Computed values

Within r2SCAN+rVV10, free-standing 2H-MoTe2 monolayer containing Cr_Mo beside V_Te is found to have a favoured charge state q for E_F in the middle of the gap of 0.00 e.